We ran r2SCAN+rVV10 on Hf0.5Zr0.5O2:Sr (Pca2₁, 3.12% cation-site substitution, 1.56% of O sites vacant for charge balance) (lattice-matched to the polar phase's (001) plane under +2% biaxial strain, own minimum-energy orientation, cation disorder from a single Zr16Hf15SrO63 SQS) (remark: not checked against measurements) and found that its shortest edge of the pseudocubic cell is 4.991 Å, its middle edge of the pseudocubic cell is 5.147 Å and its longest edge of the pseudocubic cell is 5.367 Å.

We ran DFT (LDA) on HfO2 in the orthorhombic Pbcn structure with 3.12% Sc and 3.12% V substitution on the cation sublattice (stress-free, Hf30ScVO64 SQS supercell, one configuration) (remark: not checked against measurements) and found that its shortest edge of the pseudocubic cell is 4.868 Å, its middle edge of the pseudocubic cell is 5.130 Å and its longest edge of the pseudocubic cell is 5.635 Å.

When (La,Sc):ZrO2, tetragonal P42/nmc, 3.12% La plus 3.12% Sc cation-site substitution with compensating vacancies on 1.56% of O sites (stress-free, Zr30LaScO63 SQS supercell, one configuration) is calculated with DFT-r2SCAN (remark: not checked against measurements), the shortest edge of the pseudocubic cell is 5.117 Å, the middle edge of the pseudocubic cell is 5.120 Å and the longest edge of the pseudocubic cell is 5.228 Å.

When strontium-doped monoclinic Hf0.5Zr0.5O2, S.G. P21/c, 3.12% cation-site doping, O-site vacancies 1.56% compensating and 1.56% uncompensated (stress-free, Zr16Hf15SrO62 SQS supercell, one configuration) is calculated with DFT-PBEsol (remark: not checked against measurements), the shortest edge of the pseudocubic cell is 5.116 Å, the middle edge of the pseudocubic cell is 5.206 Å and the longest edge of the pseudocubic cell is 5.282 Å.

When ZrO2:Ga (Pca2₁, 6.25% cation-site substitution, 1.56% of O sites vacant for charge balance) (lattice-matched to the polar phase's (001) plane under 0% biaxial strain, own minimum-energy orientation, cation disorder from a single Zr30Ga2O63 SQS) is calculated with DFT (LDA) (remark: not checked against measurements), the shortest edge of the pseudocubic cell is 5.007 Å, the middle edge of the pseudocubic cell is 5.028 Å and the longest edge of the pseudocubic cell is 5.197 Å.

When AFE Pbca ZrO2 containing substitutional N (3.12% of anion sites) and compensating O vacancies (1.56% of O sites) (constrained to polar-phase (001) (ε_biaxial = -2%), own most stable orientation, Zr32O61N2 per cell) is calculated with DFT (LDA) (remark: not checked against measurements), the shortest edge of the pseudocubic cell is 4.920 Å, the middle edge of the pseudocubic cell is 5.104 Å and the longest edge of the pseudocubic cell is 5.221 Å.

We ran r2SCAN+rVV10 on antipolar orthorhombic (Pbca) HfO2 with Be on 3.12% of the cation sites and compensating vacancies on 1.56% of the O sites (clamped to the polar phase's (001) plane at +2% biaxial strain, in its own lowest orientation, one quasi-random Hf31BeO63 cell) (remark: not checked against measurements) and found that its shortest edge of the pseudocubic cell is 4.917 Å, its middle edge of the pseudocubic cell is 5.133 Å and its longest edge of the pseudocubic cell is 5.336 Å.

When orthorhombic (oIII, Pca2_1) Hf0.5Zr0.5O2 with 1.56% of its oxygen sites left vacant without charge compensation (lattice-matched to the polar phase's (111) plane under -2% biaxial strain, own minimum-energy orientation, cation disorder from a single Hf16Zr16O63 SQS) is calculated with r2SCAN+rVV10 (remark: not checked against measurements), the shortest edge of the pseudocubic cell is 5.012 Å, the middle edge of the pseudocubic cell is 5.018 Å and the longest edge of the pseudocubic cell is 5.202 Å.

When Sr:HfO2, tetragonal P42/nmc, 3.12% cation-site substitution with 1.56% compensating and 1.56% additional uncompensated O-site vacancies (stress-free, Hf31SrO62 SQS supercell, one configuration) is calculated with DFT (LDA) (remark: not checked against measurements; the tetragonal cell is distorted, and is tetragonal only on average), the shortest edge of the pseudocubic cell is 5.035 Å, the middle edge of the pseudocubic cell is 5.037 Å and the longest edge of the pseudocubic cell is 5.086 Å.

We ran DFT-PBEsol on Ti:Hf0.5Zr0.5O2 in the antipolar Pbca phase, 12.5 cation% Ti (lattice-matched to the polar phase's (001) plane under 0% biaxial strain, own minimum-energy orientation, cation disorder from a single Hf14Zr14Ti4O64 SQS) (remark: not checked against measurements) and found that its shortest edge of the pseudocubic cell is 4.966 Å, its middle edge of the pseudocubic cell is 4.992 Å and its longest edge of the pseudocubic cell is 5.225 Å.

When antipolar o-HfO2 (Pbca) with 12.5% Y cation substitution compensated by 3.12% vacancies on the O sublattice (lattice-matched to the polar phase's (111) plane under -2% biaxial strain, own minimum-energy orientation, cation disorder from a single Hf28Y4O62 SQS) is calculated with r2SCAN+rVV10 (remark: not checked against measurements), the shortest edge of the pseudocubic cell is 5.035 Å, the middle edge of the pseudocubic cell is 5.081 Å and the longest edge of the pseudocubic cell is 5.180 Å.

We ran DFT-r2SCAN on the tetragonal (P42/nmc) phase of ZrO2 doped with Sc on 12.5% of cation sites, with 3.12% of the O sites vacant for charge compensation (lattice-matched to the polar phase's (111) plane under 0% biaxial strain, own minimum-energy orientation, cation disorder from a single Zr28Sc4O62 SQS) (remark: not checked against measurements) and found that its shortest edge of the pseudocubic cell is 5.089 Å, its middle edge of the pseudocubic cell is 5.090 Å and its longest edge of the pseudocubic cell is 5.187 Å.

When tetragonal (P42/nmc) HfO2 with Mg on 3.12% of the cation sites, compensating vacancies on 1.56% of the O sites and uncompensated vacancies on 1.56% of the O sites (stress-free, one quasi-random Hf31MgO62 cell) is calculated with DFT-PBEsol (remark: not checked against measurements; the tetragonal cell is distorted, and is tetragonal only on average), the shortest edge of the pseudocubic cell is 5.046 Å, the middle edge of the pseudocubic cell is 5.048 Å and the longest edge of the pseudocubic cell is 5.152 Å.

We ran DFT (LDA) on antipolar o-HfO2 (Pbca) with 6.25% La cation substitution compensated by 1.56% vacancies on the O sublattice (lattice-matched to the polar phase's (111) plane under +2% biaxial strain, own minimum-energy orientation, cation disorder from a single Hf30La2O63 SQS) (remark: not checked against measurements) and found that its shortest edge of the pseudocubic cell is 5.048 Å, its middle edge of the pseudocubic cell is 5.065 Å and its longest edge of the pseudocubic cell is 5.237 Å.

When Sc,W co-doped antipolar orthorhombic Pbca HfO2 with 6.25% Sc and 3.12% W on the cation sites (stress-free, Hf29Sc2WO64 SQS supercell, one configuration) is calculated with DFT-PBEsol (remark: not checked against measurements), the shortest edge of the pseudocubic cell is 4.982 Å, the middle edge of the pseudocubic cell is 5.040 Å and the longest edge of the pseudocubic cell is 5.210 Å.

We ran DFT-HSE06 on cation–anion co-doped tetragonal HfO2 (P42/nmc) with Al on 3.12% of cation sites and H on 1.56% of anion sites (stress-free, Hf31AlO63H SQS supercell, one configuration) (remark: not checked against measurements; the tetragonal cell is distorted, and is tetragonal only on average) and found that its shortest edge of the pseudocubic cell is 5.055 Å, its middle edge of the pseudocubic cell is 5.080 Å and its longest edge of the pseudocubic cell is 5.212 Å.

We ran DFT-PBEsol on a tetragonal (P42/nmc) ZrO2 supercell with 12.5 Al atoms per 100 cation sites and 3.12 compensating vacancies per 100 O sites, with the dopants filling consecutive cation planes stacked along [001] of the polar phase (fully relaxed Zr28Al4O62 supercell) (remark: not checked against measurements; the atoms moved further after the cell was relaxed, which leaves some stress) and found that its shortest edge of the pseudocubic cell is 5.025 Å, its middle edge of the pseudocubic cell is 5.054 Å and its longest edge of the pseudocubic cell is 5.161 Å.

We ran DFT-r2SCAN on gadolinium-doped o-HfO2 (Pbcn), dopant content 6.25% of cation sites, compensating oxygen-vacancy content 1.56% of oxygen sites (lattice-matched to the polar phase's (111) plane under +3% biaxial strain, own minimum-energy orientation, cation disorder from a single Hf30Gd2O63 SQS) (remark: not checked against measurements) and found that its shortest edge of the pseudocubic cell is 5.061 Å, its middle edge of the pseudocubic cell is 5.238 Å and its longest edge of the pseudocubic cell is 5.573 Å.

When antipolar orthorhombic (Pbca) Hf0.5Zr0.5O2 with N on 1.56% of the anion sites and F on 1.56% of the anion sites (stress-free, Hf16Zr16O62NF SQS supercell, one configuration) is calculated with DFT (LDA) (remark: not checked against measurements), the shortest edge of the pseudocubic cell is 4.973 Å, the middle edge of the pseudocubic cell is 5.025 Å and the longest edge of the pseudocubic cell is 5.193 Å.

We ran DFT-r2SCAN on Ge,Ce co-doped antipolar orthorhombic Pbca Hf0.5Zr0.5O2 with 6.25% Ge and 6.25% Ce on the cation sites (stress-free, Hf14Zr14Ge2Ce2O64 SQS supercell, one configuration) (remark: not checked against measurements) and found that its shortest edge of the pseudocubic cell is 5.044 Å, its middle edge of the pseudocubic cell is 5.091 Å and its longest edge of the pseudocubic cell is 5.242 Å.

We ran DFT (LDA) on HfO2 in the orthorhombic Pbcn structure with 6.25% Al and 3.12% W substitution on the cation sublattice (stress-free, Hf29Al2WO64 SQS supercell, one configuration) (remark: not checked against measurements) and found that its shortest edge of the pseudocubic cell is 4.854 Å, its middle edge of the pseudocubic cell is 5.106 Å and its longest edge of the pseudocubic cell is 5.591 Å.

When HfO2 in the orthorhombic Pbcn structure with 9.38% Sc and 9.38% P substitution on the cation sublattice (stress-free, Hf26Sc3P3O64 SQS supercell, one configuration) is calculated with DFT-r2SCAN (remark: not checked against measurements), the shortest edge of the pseudocubic cell is 4.842 Å, the middle edge of the pseudocubic cell is 5.123 Å and the longest edge of the pseudocubic cell is 5.625 Å.

When tetragonal (P42/nmc) ZrO2 with Ba on 6.25% of the cation sites and Nb on 12.5% of the cation sites (stress-free, one quasi-random Zr26Nb4Ba2O64 cell) is calculated with DFT (LDA) (remark: not checked against measurements; the tetragonal cell is distorted, and is tetragonal only on average), the shortest edge of the pseudocubic cell is 5.090 Å, the middle edge of the pseudocubic cell is 5.094 Å and the longest edge of the pseudocubic cell is 5.242 Å.

We ran DFT (LDA) on polar orthorhombic (Pca21) HfO2 with Sn on 6.25% of the cation sites (clamped to the polar phase's (111) plane at +2% biaxial strain, in its own lowest orientation, one quasi-random Hf30Sn2O64 cell) (remark: not checked against measurements) and found that its shortest edge of the pseudocubic cell is 5.015 Å, its middle edge of the pseudocubic cell is 5.030 Å and its longest edge of the pseudocubic cell is 5.239 Å.